ferroelectric orthorhombic hafnia, Vac(O) defect, O sublattice position coordinated by 4 Hf atoms, mean separation 2.18 Å, total spin magnetization 1 μB (charge state +1), 0 μB (charge state 0), metastable state of the +1 defect by HISS (remark: such values missed their lab check) → full width at half maximum of the emission band at 0 K for electron capture at charge +1 0.49 eV, full width at half maximum of the emission band at 0 K for hole capture at charge 0 0.50 eV